Br4 Cd1 Mn1 (R-3m, No. 166) / HSEsol / calculated max. energy gap near EF: 3.722 eV / calculated E_gap (HOMO-LUMO): 3.722 eV / highest spin moment of any atom: 4.570 μ_B
Hf1 In2 Ru8 Sc5 (P2/m, No. 10) / PET-OMat-S (machine-learned potential) / V/N: 17 Å³ per atom
MoCr4 (I4/m), (100) surface, 16.1 Å film / r²SCAN / nearest-neighbor distance averaged over all atoms: 2.436 Å / film thickness measured between the outermost atomic centers: 15.06 Å / shortest interatomic distance d_min: 2.288 Å
Mo1 Ta3 Zn8 (P3m1, No. 156), gallium-for-zinc substitution (site 1 of 4), sublattice concentration 1/24 / r2SCAN+SOC / electronic DOS in a window of about ±0.4 eV centered on the Fermi energy: 0.337 states/eV per atom
Y2IrSi (Amm2), (010) surface, 10.3 Å film / HSE12 / vacuum work function: 3.6 eV
As1 Sb2 Se2 (C2/m, No. 12), nanosheet, 2 monolayers / HSE06+D3 / calculated minimum direct band gap: 1.065 eV
As2 Te2 Ti1 Zr1 (Imm2, No. 44) / SevenNet-l3i5 (machine-learned potential) / Hill shear modulus: 33.96 GPa / aggregate Young's modulus Y (VRH): 88.07 GPa / ν (Hill average): 0.297 / aggregate compressional wave velocity VP: 4.142 km s⁻¹ / aggregate shear-wave velocity VS: 2.227 km s⁻¹ / θD from elastic constants: 264.2 K
Ag1 Al1 Co1 Ni1 (Pmmm, No. 47) / HSE03 (remark: doubtful: it relaxed to a cell whose proportions differ from the given one's by over 8%) / calculated energy gap: 0.0 eV
Br2 F1 Y1 (Immm, No. 71) / rVV10 / calculated minimum direct band gap: 3.405 eV
O8 Si2 Sn1 Ti1 (Pmmm, No. 47) / rigid-ion Morse (force field) / Hill shear modulus: 97.73 GPa / aggregate Young's modulus Y (VRH): 260.7 GPa / highest Γ-point phonon frequency of the simulation cell: 988.7 1/cm / ν (Hill average): 0.334 / aggregate compressional wave velocity VP: 8.889 km s⁻¹ / aggregate shear-wave velocity VS: 4.437 km s⁻¹
CaAg2AlS4 (I-42m), neutral Ag vacancy, 32-atom cell, from the pure elements / LDA (remark: doubtful: it includes the strain energy of another functional's geometry) / E_form: 0.7 eV
Cd3 Se4 Te4 Zn5 (R3m, No. 160), sulfur-for-selenium substitution (site 4 of 4), sublattice concentration 1/12 / r2SCAN+D3(BJ) (remark: doubtful: it includes the strain energy of another functional's geometry) / ΔE_sub: -0.2 eV
Mg3 O8 V2 (Cmce, No. 64), cobalt-for-magnesium substitution (site 1 of 2), sublattice concentration 1/6 / HSE06 / calculated max. energy gap near EF: 3.994 eV / calculated E_gap (HOMO-LUMO): 3.994 eV / total spin magnetic moment of the cell: 3 μ_B / highest spin moment of any atom: 2.680 μ_B; vs measured: undoped Mg3 O8 V2 (Cmce): optical gap 3.85 eV (fundamental absorption boundary, optical absorption)
Pt4Pd4Bi (I4/mmm), (100) surface, 8.5 Å film / rev-vdW-DF2 (remark: doubtful: it includes the strain energy of another functional's geometry) / surface energy σ: 1.9 J/m²
La2 O5 Te2 Zr2(101) slab (I4/mmm, No. 139), slab thickness = 8.1 Å / SevenNet-0 (machine-learned potential) / surface energy σ: 0.5 J/m²
Al1 Co6 Ge1 (P4/mmm, No. 123), neutral cobalt vacancy (site 2 of 3), 32-site supercell, all Δμ = 0 relative to the elemental phases / SOGGA (remark: doubtful: it includes the strain energy of another functional's geometry) / E_form: 1.6 eV
Hf2VS4Se2 (C2/m), sheet, 1 layer / HSEsol / ionisation energy: 6.2 eV
spinel Yb2MnSe4, neutral manganese-on-ytterbium antisite defect, supercell size: 28 atoms / r²SCAN (remark: 4f moments left out) / electronic DOS in a window of about ±0.4 eV centered on the Fermi energy: 0.315 states/eV per atom / spin polarisation of the electronic states near the Fermi level: 7.16 % / total spin magnetic moment of the cell: 19.88 μ_B / highest spin moment of any atom: 4.334 μ_B
Sr2CdO3 (P-3m1), (10-10) surface, 9.2 Å film / HSE06 / calculated minimum direct band gap: 2.742 eV
Cu1 Li5 Zn1 (C2, No. 5) / r²SCAN / electronic DOS in a window of about ±0.4 eV centered on the Fermi energy: 0.347 states/eV per atom
Ba2 Ge1 O4(001) slab (I4/mmm, No. 139), slab thickness = 19.4 Å / PBEsol / ionisation energy: 3.1 eV
double perovskite CaHe2ZrF6(110) slab, slab thickness = 12.1 Å / HSE06 / calculated minimum direct band gap: 7.981 eV
Mo3S2Se4, neutral Se vacancy (site 1 of 4) in a sheet, 27-atom cell / r2SCAN+D3(BJ)-ATM / calculated max. energy gap near EF: 1.063 eV / calculated E_gap (HOMO-LUMO): 1.063 eV
Ge8 S1 Se7 (Cm, No. 8), arsenic-for-selenium substitution (site 1 of 5), sublattice concentration 1/14 / r2SCAN+rVV10 / ΔE_sub: 1.4 eV